1. HgCdO2(100)/lead fluorobromide (001) junction: r2SCAN+rVV10 work of separation 0.410 J/m², shortest distance across 2.31 Å, interface dipole -0.712 eV
2. barium molybdate (001)/tetragonal lead titanate (100) junction: r2SCAN+rVV10 work of separation 1.14 J/m², shortest distance across 2.18 Å, interface dipole -0.657 eV
3. magnesium diboride (0001)/Cu2HgSiTe4(103) junction: r2SCAN+rVV10 (remark: this method failed a lab check: work of separation) work of separation 1.48 J/m²
4. magnesium oxide (100)/argon(100) junction: r2SCAN+rVV10 work of separation 0.145 J/m², shortest distance across 3.27 Å, interface dipole 0.316 eV
5. tantalum diarsenide (100)/germanium selenide (100) junction: r2SCAN+rVV10 (remark: this method failed a lab check: work of separation) work of separation 0.726 J/m²
6. I4/mmm K2MgH4(001) on F-43m AlP(110): r2SCAN+rVV10 work of separation 0.586 J/m², shortest distance across 1.62 Å, interface dipole -2.74 eV
7. tantalum disulfide (0001)/zinc pyrovanadate (110) junction: r2SCAN+rVV10 (remark: this method failed a lab check: work of separation) work of separation 0.305 J/m²
8. Im-3m Fe(110) on Cmcm CsCuO(110): r2SCAN+rVV10 (remark: this method failed a lab check: work of separation) work of separation 0.477 J/m²
9. aluminum(110)/RbSmO2(10-14) junction, lattice match 3: r2SCAN+rVV10 (remark: this method failed a lab check: work of separation) work of separation 1.09 J/m²
10. copper(111)/SrN6(001) junction, lattice match 4: r2SCAN+rVV10 (remark: this method failed a lab check: work of separation) work of separation 0.406 J/m²
11. Fm-3m NdSe(100) on Fm-3m LuS(100): r2SCAN+rVV10 work of separation 0.799 J/m², shortest distance across 2.85 Å, contact potential 0.241 eV
12. nickel disilicide (110)/tantalum diboride (10-11) junction: r2SCAN+rVV10 work of separation 2.23 J/m², shortest distance across 2.09 Å, contact potential 0.148 eV
13. I4/mcm KInTe2(110) on P63/mmc MoTe2(0001): r2SCAN+rVV10 work of separation 0.235 J/m², shortest distance across 3.64 Å, interface dipole -0.600 eV
14. I41/amd Sn(100) on Pm-3m HfIr3(110), fit 4: r2SCAN+rVV10 work of separation 3.80 J/m², shortest distance across 2.63 Å, contact potential -0.682 eV
15. zirconium monosilicide (111)/titanium carbide (100) junction, lattice match 2: r2SCAN+rVV10 work of separation 2.09 J/m², shortest distance across 1.91 Å, contact potential -0.447 eV
16. hafnium nitride (100)/NaTlO2(10-11) junction: r2SCAN+rVV10 (remark: this method failed a lab check: work of separation) work of separation 3.36 J/m²
17. P63/mmc Ta4AlC3(0001) on Im-3m W(110), fit 3: r2SCAN+rVV10 work of separation 6.22 J/m², shortest distance across 2.80 Å, contact potential -0.0389 eV
18. α-W(110)/tungsten carbide (11-20) junction, lattice match 2: r2SCAN+rVV10 work of separation 5.43 J/m², shortest distance across 2.08 Å, contact potential 0.179 eV
19. 1T-Nb2CS2 homobilayer: r2SCAN+rVV10 (remark: this method failed a lab check: work of separation) work of separation 0.394 J/m²
20. Pnma Sr2Sn(100) on C2/c Ta2O5(100): r2SCAN+rVV10 work of separation 1.02 J/m², shortest distance across 2.46 Å, interface dipole -2.00 eV
21. P213 FeSi(110) on Cmc21 Rb2S3(100): r2SCAN+rVV10 work of separation 1.37 J/m², shortest distance across 2.18 Å, interface dipole 0.942 eV
22. indium(001)/SrMg(100) junction: r2SCAN+rVV10 work of separation 1.49 J/m², shortest distance across 2.85 Å, contact potential 0.670 eV
23. Immm Sr2PdO3(001) on Pnma MoO3(100): r2SCAN+rVV10 work of separation 0.884 J/m², shortest distance across 2.55 Å, interface dipole -3.64 eV
24. indium(101)/diplatinum silicide (112) junction: r2SCAN+rVV10 work of separation 2.09 J/m², shortest distance across 2.78 Å, contact potential -1.33 eV
25. Ir2Si(001)/α-W(110) junction, lattice match 2: r2SCAN+rVV10 work of separation 5.00 J/m², shortest distance across 2.42 Å, contact potential 0.0411 eV
26. R-3m LiPb(01-12) on Pm-3m FeCo(110): r2SCAN+rVV10 work of separation 2.09 J/m², shortest distance across 2.55 Å, contact potential -1.23 eV
27. Fm-3m Au(111) on Cmc21 Cs2S3(110): r2SCAN+rVV10 (remark: this method failed a lab check: work of separation) work of separation 0.580 J/m²
28. gallium arsenide (111)B/RbSmO2(10-14) junction: r2SCAN+rVV10 work of separation 1.10 J/m², shortest distance across 1.82 Å, interface dipole 2.45 eV
29. titanium hydride (101)/boron arsenide (110) junction: r2SCAN+rVV10 (remark: this method failed a lab check: work of separation) work of separation 1.34 J/m²
30. cuprous oxide (110)/dicalcium silicide (011) junction: r2SCAN+rVV10 work of separation 3.02 J/m², shortest distance across 2.23 Å, interface dipole 1.39 eV
31. iridium(001) bonded to lithium phosphate (110) (lithiophosphate structure): r2SCAN+rVV10 (remark: this method failed a lab check: a work of adhesion's change between two substrates) work of separation 0.720 J/m², work of adhesion (at most twice the metal's surface energy) 0.723 J/m², contact angle 143 degrees
32. TmAu(110)/calcium metaborate (001) junction: r2SCAN+rVV10 (remark: this method failed a lab check: work of separation) work of separation 0.855 J/m²